Calculated properties

| formula | space group | theory | remark | E_f [eV/atom] |
|---|---|---|---|---|
| tetragonal NiCoGa2 | P4/mmm, tetragonal | r2SCAN+rVV10 | - | -0.28 |
| Ga2SnS | I-42d | DFT-r2SCAN | - | -0.29 |
| orthorhombic Pb2ZnSSe2 | Imm2, orthorhombic | DFT (LDA) | doubtful: it includes the strain energy of another functional's geometry | -0.50 |
| orthorhombic PtF2Br2 | Cmmm, orthorhombic | rVV10 | - | -1.04 |
| orthorhombic AuCu2Al | Pmmm, orthorhombic | optB88-vdW | doubtful: it includes the strain energy of another functional's geometry | -0.17 |
| monoclinic Cs5HBr4 | C2/m, monoclinic | r2SCAN+D3(BJ)-ATM+SOC | doubtful: it includes the strain energy of another functional's geometry | -1.78 |
| monoclinic CsSbO2 | C2/c, monoclinic | DFT-PBEsol | - | -1.54 |
| rhombohedral ordered InP0.6Sb0.4 | R3m, rhombohedral | DFT-PBEsol | - | -0.10 |
| cubic Ba2FeTaO6 | Fm-3m, cubic | DFT-PBEsol | not the ground state | -2.66 |
| orthorhombic La2PdCuZn4 | Amm2, orthorhombic | DFT-HSE06 | - | -0.51 |
| rhombohedral Lu2Se3 | R-3c, rhombohedral | DFT-PBEsol | - | -1.76 |
| RuRh3 | Pm-3m | DFT-HSE06 | doubtful: it includes the strain energy of another functional's geometry | 0.04 |
| monoclinic ordered HfPtZn0.5Hg0.5 | C2/m, monoclinic | SevenNet-l3i5 (machine-learned potential) | - | -0.76 |
| tetragonal BaAu2Ga2 | I4/mmm, tetragonal | vdW-DF-C09 | - | -0.57 |
| trigonal LiAu2ZnAl | P3m1, trigonal | SevenNet-0 (machine-learned potential) | - | -0.44 |
| monoclinic TaMo3CN | Cm, monoclinic | r2SCAN+SOC | doubtful: it includes the strain energy of another functional's geometry | -0.31 |
| monoclinic Cs2SrZn2Se2S2 | C2/m, monoclinic | PET-OMAD-S+D3(BJ) (machine-learned potential) | - | -1.32 |
| MgFeO4 | Pnc2 | DFT-HSE06 | - | -1.16 |
| trigonal AuAgBr6 | P312, trigonal | r2SCAN-L | - | -0.25 |
| tetragonal CaZnPN | P4/nmm, tetragonal | vdW-DF-cx | - | -0.66 |
| orthorhombic TiMo7 | Cmmm, orthorhombic | DFT-HSE06 | - | -0.08 |
| tetragonal CsClF | I4/mmm, tetragonal | DFT (LDA) | - | -2.07 |
| orthorhombic Cu2CdSnSe2S2 | Fmm2, orthorhombic | MACE-MPA-0 (machine-learned potential) | - | -0.40 |
| SrAuZn | Imma | DFT-PBEsol | - | -0.43 |
| YSbO4 | I41/a | DFT-PBEsol | - | -2.41 |
| orthorhombic AlNb2C2 | Immm, orthorhombic | MS1 | - | -0.21 |
| tetragonal RhSn2 | I4/mcm, tetragonal | DFT (LDA) | - | -0.45 |
| tetragonal Zr4NiCo | I422, tetragonal | mBEEF | - | -0.30 |
| Ba2SrAl2As4 | C2/m | DFT-PBEsol | - | -0.96 |
| BaPdCuGa | R3m | DFT-HSE06 | - | -0.54 |
| hexagonal TaTi2C | P63/mmc, hexagonal | WC | doubtful: it includes the strain energy of another functional's geometry | -0.46 |
| tetragonal YLuPAsO8 | I-4m2, tetragonal | r2SCAN+D3(BJ) | - | -2.98 |